First-principles data

## Ta₅HfC₄ [C2/m, monoclinic]
r2SCAN results
CIELAB lightness L*: 75
CIELAB a* (+ red, − green): 0.00
colour coordinate b*: 3
C* (CIELAB color): 3

## Tc3Ir [P63/mmc]
r2SCAN results
CIELAB lightness L*: 82
CIELAB a* (+ red, − green): 0.00
colour coordinate b*: -7
C* (CIELAB color): 7

## Y3Co4Al12 [P63/mmc]
r2SCAN results
CIELAB lightness L*: 78
CIELAB a* (+ red, − green): 1
colour coordinate b*: 1
C* (CIELAB color): 1

## Ni2Pt3Ga3 [P63/mcm]
r2SCAN results
CIELAB lightness L*: 77
CIELAB a* (+ red, − green): 4
colour coordinate b*: 6
C* (CIELAB color): 8